Simulation summary

- a free-standing (10-10) film of 6 cation layers cut from wurtzite (P63mc) GaN, 2×1 cell, bare: r²SCAN+rVV10 (remark: not checked against measurements) mean bond length in cation layer 1 (counted from the surface, mean of both faces) 1.902 Å, mean bond length in cation layer 2 (counted from the surface, mean of both faces) 1.950 Å, mean bond length in cation layer 3 (counted from the surface, mean of both faces) 1.948 Å
- Ge(110) surface with all other sites capped by H, band of the bend of GeH bonded to three Ge (2 modes per cell) beside the reacting site before the step PH3(g) → PH2* + H* (at two bonded surface atoms (bare Ge and bare Ge)), simulation cell of 1.4 nm²: r²SCAN+rVV10 harmonic wavenumber (intensity-weighted mean) 579 cm-1, harmonic wavenumber with D in place of H 413 cm-1
- the aqueous cleavage of the Si-O bond of Si(CH3)2(OH)-OSi(OH)3 (a cluster model of a low-k organosilicate) by water (helped by NH3), 3 further explicit waters, etchant at 1 mol/L, associative path: ωB97M-V/SMD//B3LYP-D4 (remark: this method missed its lab check) Gibbs energy of the reactant complex relative to the separated reactants (25 °C) 10.0 kJ/mol, Gibbs energy of the intermediate relative to the separated reactants (adduct, 25 °C) 72.2 kJ/mol, Gibbs energy of the second transition state relative to the separated reactants (Si-O breaks, 25 °C) 87.6 kJ/mol, Gibbs energy of the product complex relative to the separated reactants (25 °C) 31.1 kJ/mol
- C dangling bond (three Si back bonds) near the interface of SiO2 with the polar faces of 4H-SiC, 0.8 Å into the 4H-SiC from interface 2, the C face, (000-1), of 4H-SiC against SiO2, total charge 0, reaction: C-H → bare C + H in a nearby bond: HSE06 (remark: one path at one site in one model; this method missed its lab check) forward barrier 3.76 eV, reverse barrier 0.22 eV, reaction energy (final less initial state) 3.54 eV
- O-site N dopant in amorphous InGaZnO (In/Ga/Zn = 4/1/1), O site originally coordinated by four In atoms at 2.05, 2.18, 2.26 and 2.46 Å: r2SCAN (remark: a learned potential made the glass; not checked against measurements, and a related check on crystals missed; one site in one model) reaction energy of filling the O vacancy (negative if favourable) (from ½N2, charge +2 when empty and -1 when filled, Fermi level at the conduction band minimum) 3.17 eV
- amorphous phase of In-Ga-Zn-O with 3:1:2 cation stoichiometry, O atom (bonded to 1 In and 2 Ga; 2.78 Å from the defect) at interstitial H (charge +1; as a hydroxyl; nearest metals Zn at 2.4 Å, Zn at 2.5 Å, Zn at 2.7 Å, Zn at 2.8 Å and Ga at 3.1 Å): r2SCAN (remark: such values missed their lab check; a learned potential made the glass; the sign means little, as η is near 1) quadrupole coupling C_Q of ¹⁷O 4.63 MHz, field-gradient asymmetry η 0.91
- elementary step *NiF2 → *NiF + *F on the Ni/Si-terminated (010) facet of NiSi in the cell setting with b < a < c: r²SCAN+rVV10//rev-vdW-DF2 (remark: the same calculation in rev-vdW-DF2 missed its lab check) activation barrier from the adsorbed reactant 0.10 eV
- gas-phase abstraction from GeH4 by CF3 to form GeH3 and CHF3: r²SCAN-D4//ωB97X-D3(BJ) (remark: the same calculation in ωB97M-V missed its lab check on activation energies) activation enthalpy at 298 K (from separated reactants, doublet path) -0.5 kJ/mol
- an adlayer of NH on Al/Cu-terminated η2-CuAl(001) (axes b < c < a), 1.23 nm² cell: RPBE//rev-vdW-DF2 (remark: not checked against measurements) mean formation energy per adsorbate (0.8 per nm², against NH3(g) and H2(g)) 0.15 eV
- beta-Ga2O3 [C2/m], Ca on Ga's site next to Zr on Ga's site, charge +1, spin 1/2, on the Ga site with 6 O at a mean 2.00 Å and the Ga site with 6 O at a mean 2.00 Å, about C1 symmetry, nucleus: O with 2 Ga at 1.91 to 2.07 Å and 1 Ca at 2.29 Å, with the most spin: HSE06 isotropic ¹⁷O hyperfine coupling a -55.0 MHz, axial ¹⁷O hyperfine coupling b (A∥ = a + 2b) -125 MHz, quadrupole coupling eQVzz/h of ¹⁷O -14.1 MHz, field-gradient asymmetry η 0.59, net spin on the atom (in its Voronoi cell) 0.845 electrons, net s spin on the atom (in its PAW sphere) 0.013 electrons
- hydroxylated (101) face of α-cristobalite SiO2 with 4.9 OH nm⁻² present as single silanols, band of the O-H stretch of OH bonded to Hf (the 2nd highest in wavenumber of 3 such; one mode per cell) at the reacting site after the step O-Hf(NEtMe)(OH)2* + H2O → O-Hf(OH)3* + HNEtMe (earlier: Hf(NEtMe)4 binds at O-H and loses NEtMe as HNEtMe, then H2O replaces the grafted group's NEtMe with OH, releasing HNEtMe (twice)), simulation cell of 1.6 nm²: r²SCAN+rVV10 (remark: such values missed their lab check in r2SCAN+rVV10; the product may have lower forms) harmonic wavenumber 3854 cm-1, anharmonic wavenumber (Morse estimate) 3668 cm-1, harmonic wavenumber with D in place of H 2807 cm-1
- aqueous-phase Hf–O bond scission in the cluster model Hf(OH)3–OTi(OH)3 of doped or mixed HfO2, etchant H2O2 with its O–O bond unbroken, pathway with the entering group first bound to the metal, at 1 M etchant with 3 more explicit waters: PBE0-D3(BJ)/SMD//B3LYP-D4 (remark: this method missed its lab check; includes the metal's uptake of water; the metal may hold too few waters; forms with a further bridge, which can be much lower, were left out) Gibbs energy of the first transition state relative to the separated reactants (Hf-O forms, 25 °C) -10.4 kJ/mol, Gibbs energy of the first intermediate relative to the separated reactants (with the bond whole and a new group other than water on the metal, 25 °C) -31.3 kJ/mol, Gibbs energy of the second transition state relative to the separated reactants (H transfer, 25 °C) -25.1 kJ/mol, Gibbs energy of the second intermediate relative to the separated reactants (with the bond whole and a new group other than water on the metal, 25 °C) -41.3 kJ/mol, Gibbs energy of the third transition state relative to the separated reactants (2 H transfers, 25 °C) -8.7 kJ/mol
- monoclinic (P21/c) ZrO2 with Sc on 6.25% of the cation sites and W on 3.12% of the cation sites, stress-free, one quasi-random Zr29Sc2WO64 cell: r²SCAN+rVV10 monoclinic angle 99.2 degrees, volume per cation site 34.82 Å³
- β-Si3N4(0001) with respective NH2 and NH surface densities of 6.0 and 6.0 nm⁻², reaction N-H* + SiH3(NsBu2) → N-SiH3* + HNsBu2 (first ligand exchange; NsBu2 = di-sec-butylamido), simulation cell of area 1.50 nm²: HSE06-D3(BJ)//r²SCAN+rVV10 (remark: not checked against measurements) adsorption energy before reaction (negative if bound) -0.69 eV, reaction energy (from the separated reactants to the separated products) -0.51 eV, reaction energy (from the separated reactants to the adsorbed products, before desorption) -0.76 eV, desorption energy of the gaseous product 0.25 eV
- Ga vacancy near the interface of coherently strained Al0.5Ga0.5N on GaN(0001), 4.2 Å into GaN from interface 2, N-face GaN (000-1) / Al0.5Ga0.5N, 4-fold N coordination: r2SCAN (remark: one site in one model; the defect moves or rebonds away from this site; the same calculation in HSE06 missed its lab check) transition level above valence band of GaN (+3/0) 0.11 eV
- aqueous conversion of [WO(C6H6O7)(OH)(H2O)] (distorted octahedral, doublet, ligand bound by 1 alcohol OH and 2 carboxyl O, protonated at carboxyl O and coordinated alcohol O) to [W(C6H6O7)(OH)3(H2O)] (octahedral, doublet, ligand bound by 1 alcohol O and 1 carboxyl O, protonated at carboxyl O ×2), balanced by liquid water; ligand, in any protonation state: citrate: LC-ωPBE-D3(BJ)/SMD//B3LYP-D4 with no outer waters (remark: not checked against measurements) standard Gibbs energy change at 25 °C 14.3 kJ/mol
- MFM capacitor at V = 0 (film: Pca21 ZrO2 (001), both electrodes: Mo (110)), 8 cation planes thick, bcc Mo strained to fit the film, abrupt single-domain model, polarization counted from cubic fluorite, with 1/2 O added and 1/2 H added for each outermost cation at its top interface, polarized toward the top interface: LDA on r²SCAN+rVV10 geometries (remark: the same calculation in HSE06 missed its lab check) electron barrier (interface that the polarization points away from) 1.14 eV, electron barrier (interface that the polarization points toward) 1.08 eV, hole barrier (interface that the polarization points away from) 2.67 eV, hole barrier (interface that the polarization points toward) 2.73 eV
- bixbyite Y2O3, interstitial H complexed with substitutional Si on the Y site (H_{i}–Si_{Y}), C1-symmetric defect with net charge +2: RPBE at r²SCAN's lattice bond length H-O (at the defect) 0.995 Å, distance H···O (to the nearest acceptor that the defect's H faces) 1.749 Å, mean distance from Si to 4 O neighbours (for the defect's Si) 1.698 Å
- amorphous phase of In-Ga-Zn-O with 2:3:1 cation stoichiometry, Zn atom (bonded to 5 O; 3.92 Å from the defect) at an O vacancy (charge 0; the missing O was bonded to 1 In and 2 Ga; nearest metals Ga at 1.5 Å, In at 1.9 Å, Ga at 2.4 Å, Ga at 3.3 Å and Ga at 3.7 Å): HSE06 on r²SCAN geometries (remark: such values missed their lab check; a learned potential made the glass) quadrupole coupling C_Q of ⁶⁷Zn 14.2 MHz
- amorphous Ga-Zn oxide (Ga:Zn = 5:1), O atom (bonded to 2 Ga and 1 Zn; 3.43 Å from the defect) at an O vacancy holding one H (charge +1; as H on metal; the missing O was bonded to 3 Ga; nearest metals Ga at 1.6 Å, Ga at 1.9 Å, Ga at 2.3 Å, Ga at 3.2 Å and Ga at 3.6 Å): HSE06 on r²SCAN geometries (remark: such values missed their lab check; a learned potential made the glass; includes a lasting rearrangement of the glass) quadrupole coupling C_Q of ¹⁷O 4.97 MHz
- clean Rh(111), ordered monolayer of the phosphonic acid C10H6F17O3P (R-PO(OH)2 → RPO3* + H2, R = 1H,1H,2H,2H-perfluorodecyl): BEEF-vdW on rev-vdW-DF2 geometries (remark: this kind of calculation missed its lab check) packing density with the lowest energy per molecule (out of 2.3, 2.68 and 3.22) 3.22 molecules/nm²
- intermediate in the aqueous cleavage of the Si-C bond of Si(OH)2F-CH2SiH3 (a cluster model of SiC or SiCO) by HF with H3O⁺, 3 further explicit waters, etchant at 1 mol/L, its parts already together, associative path; at this point: adduct: B3LYP-D4/C-PCM Si-C distance (bond to the leaving group) 1.865 Å
- monoclinic ZrO2 [P21/c, no. 14], substitutional Mg on the Zr site complexed with substitutional F on the O site (Mg_{Zr}–F_{O}), charge 0, spin 1/2, on the O site with 3 Zr at a mean 2.09 Å, about C1 symmetry, nucleus: F with 1 Mg at 2.06 Å and 2 Zr at 2.16 to 2.26 Å, part of the defect, 2.74 Å from the atom with the most spin: r²SCAN on HSE06 geometries (remark: this charge is never the stable one; in a test radical the isotropic part was over 25% off the all-electron value) isotropic ¹⁹F hyperfine coupling a 2.95 MHz, axial ¹⁹F hyperfine coupling b (A∥ = a + 2b) 6.80 MHz
- clean Si-Co-Si trilayer-terminated CoSi2(111), C atom (bonded to 3 H and Si; one of 3 alike) of intact adsorbed SiMe3(OH), coverage 0.91 × 10¹⁴ cm⁻²: r²SCAN ΔSCF on r²SCAN+rVV10 geometries (remark: not checked against measurements; the hole is probably overscreened in this small cell) core-level C 1s binding-energy shift (relative to C bonded to 3 H and Si in gaseous SiMe3(OH), after adding the adsorbate-free surface's work function) 0.00 eV